At the r2SCAN level, Mo3SSe5 in Cm (remark: doubtful: it includes the strain energy of another functional's geometry) shows a formation energy of -0.78 eV/atom.

At the WC level, L12 Al3Ti (+1.5% biaxial strain in the (001) plane, other dimensions held) shows a reflectance at 589 nm of 52.32 %, a refractive index at 589 nm of 3.241, an extinction coefficient at 589 nm of 3.034, a refractive index at 193 nm of 0.611 and an extinction coefficient at 193 nm of 2.978.

At the PBEsol level, Ca2BiTaO6 in Fm-3m (remark: doubtful) shows an electron effective mass of 0.60 m_e.

At the vdW-DF2 level, Zr6CN5 in C2/m (-1% uniaxial strain along [010]) shows a volume of 13.0 Å³/atom.

At the WC level, VHf2Si2 in P4/mbm shows a density of states within about 0.2 eV of the Fermi level of 0.510 states/eV per atom.

According to SevenNet-l3i5 (machine-learned potential), PtIrPd6 in P4/mmm (remark: without LO-TO splitting) has a highest zone-center phonon of 194 cm-1.

According to r2SCAN, Ca4BiS2Cl in I4/mmm has a hole mass (harmonic mean over directions) of 0.419 m_e, a shear modulus (Hill average) of 30.46 GPa, a Young's modulus (Hill average) of 74.71 GPa, an elastic constant C11 of 105.3 GPa and an elastic constant C12 of 17.61 GPa.

According to r2SCAN, Ti2HfB4 in Immm (remark: without LO-TO splitting) has a highest zone-center phonon of 790 cm-1.